First-principles data

| compound | space group | system | method | remark | surface energy [J/m²] |
|---|---|---|---|---|---|
| (0 1 0) Ca₂ZrO₄ surface | Pbam | slab thickness = 14.7 Å | MACE-MPA-0 (machine-learned potential) | - | 1.1 |
| (0 1 0) Sn₆AsTe₃S₂ surface | C2/m | slab thickness = 12.7 Å | r²SCAN+SOC | doubtful: it includes the strain energy of another functional's geometry | 0.2 |
| Hf4C2SbAs | P-6m2 | (11-20) surface, 8.4 Å film | DFT-PBEsol | - | 2.1 |
| (1 0 1) Cs₂RuO₂Cl₄ surface | I4/mmm | slab thickness = 11.6 Å | r²SCAN+rVV10 | - | 0.1 |
| (0 1 0) Mg₂CdZnS₄ surface | Cm | slab thickness = 4.0 Å | DFT (LDA) | doubtful: it includes the strain energy of another functional's geometry | 0.6 |
| LaAgOSe | P4/nmm | (100) surface, 10.2 Å film | DFT (r2SCAN) | - | 0.9 |
| (1 1 0) Ba₃Mg₂ surface | P4/mmm | slab thickness = 6.0 Å | MACE-MPA-0 (machine-learned potential) | - | 0.3 |
| (1 1 0) MgRh₂Si surface | Fm3̄m | slab thickness = 4.2 Å | MACE-MPA-0 (machine-learned potential) | - | 1.3 |
| (0 0 1) V₃Zn₂N surface | P4₁32 | slab thickness = 4.9 Å | r²SCAN+rVV10 | - | 3.1 |
| Rh2NiZn3 | P-3m1 | (10-10) surface, 3.6 Å film | MACE-MPA-0 (machine-learned potential) | - | 1.6 |
| Ir2CoAl | P3m1 | (11-20) surface, 8.1 Å film | MACE-MPA-0 (machine-learned potential) | - | 2.2 |
| (0 0 1) Hf₂TaGe₆ surface | C222 | slab thickness = 20.7 Å | DFT (r2SCAN) | - | 1.7 |
| (112̄0) HfZrB₄ surface | P6/mmm | slab thickness = 7.9 Å | MACE-MPA-0 (machine-learned potential) | - | 3.0 |
| TiV2Mn | Immm | (100) surface, 8.8 Å film | SevenNet-0 (machine-learned potential) | - | 2.7 |
| MgMnCu2S4 | I-42m | (100) surface, 10.6 Å film | hybrid DFT (HSE06) | doubtful: it includes the strain energy of another functional's geometry | 0.3 |
| Si3C | P-6m2 | (11-20) surface, 5.1 Å film | DFT (r2SCAN) | - | 0.8 |
| (1 0 0) SrAuIn surface | Pnma | slab thickness = 15.3 Å | HSE12s | doubtful: it includes the strain energy of another functional's geometry | 0.8 |
| Rh2O3 | Pbcn | (100) surface, 14.5 Å film | rev-vdW-DF2 | doubtful: it includes the strain energy of another functional's geometry | 1.8 |
| (112̄0) Zr₂C surface | R3̄m | slab thickness = 8.3 Å | DFT (LDA) | doubtful: it includes the strain energy of another functional's geometry | 2.7 |
| IrRh2Pt | R-3m | (11-20) surface, 12.2 Å film | PET-OMat-S (machine-learned potential) | - | 2.4 |
| (1 1 0) Hf₂Pd₃Ag surface | P4mm | slab thickness = 9.7 Å | r²SCAN+SOC | doubtful: it includes the strain energy of another functional's geometry | 1.7 |
| (101̄1) Ru₄Ir surface | R3̄m | slab thickness = 9.2 Å | r²SCAN+SOC | doubtful: it includes the strain energy of another functional's geometry | 3.2 |
| (112̄0) HfAuIn surface | P6̄m2 | slab thickness = 11.7 Å | r²SCAN+rVV10 | - | 1.6 |
| (0 1 0) Ca₂CdSb₂ surface | Pnma | slab thickness = 9.2 Å | SG4 | doubtful: it includes the strain energy of another functional's geometry | 0.8 |
| Sc3Au2Cu | P4/mmm | (110) surface, 4.7 Å film | hybrid DFT (HSE06) | doubtful: it includes the strain energy of another functional's geometry | 1.2 |
| (1 0 0) LaZnSi surface | I4̄m2 | slab thickness = 6.3 Å | MACE-MPA-0 (machine-learned potential) | - | 1.1 |
| LaPt | Cmcm | (100) surface, 7.9 Å film | PET-OMat-S (machine-learned potential) | - | 0.9 |
| Mg3Hf2 | R-3m | (11-20) surface, 7.9 Å film | PET-MAD-S 1.6 (machine-learned potential) | - | 1.4 |
| (0 1 0) NbVMo₃ surface | Cmcm | slab thickness = 15.6 Å | DFT-PBEsol | - | 3.3 |
| (0 1 0) Hf₂CrN₃ surface | Immm | slab thickness = 8.9 Å | N12 | doubtful: it includes the strain energy of another functional's geometry | 1.3 |
| (1 0 0) Ba₂TbNbO₆ surface | I4/m | slab thickness = 5.9 Å | MACE-MPA-0 (machine-learned potential) | - | 0.8 |
| Sc2SbSe | R-3m | (10-10) surface, 10.2 Å film | hybrid DFT (HSE06) | doubtful: it includes the strain energy of another functional's geometry | 1.1 |